## CoNi3Si8 [P4/mmm]
SevenNet-l3i5 (machine-learned potential) results
volume: 13.2 Å³/atom

## ordered In₀.₅Al₀.₅N [P3m1], -1% [0001] uniaxial strain
GGA-PBEsol results
lattice constant a: 3.316 Å
lattice constant c: 5.394 Å
density: 5.489 g/cm³
mean distance to the nearest neighbour: 1.949 Å
shortest distance from In to its first shell of neighbours: 2.091 Å
longest distance from In to its first shell of neighbours: 2.167 Å

## GaTa [Cmmm], +3% strain along the [010] axis, no transverse cell relaxation
GGA-PBE results
calculated band gap: 0.00 eV

## AlBi₂FeO₆ [P4/mmm], at p = 3 GPa
GGA-PBEsol results
lattice constant a: 3.741 Å
lattice constant c: 7.550 Å
density: 9.380 g/cm³
mean distance to the nearest neighbour: 2.026 Å
shortest distance from O to its first shell of neighbours: 1.870 Å
longest distance from O to its first shell of neighbours: 1.899 Å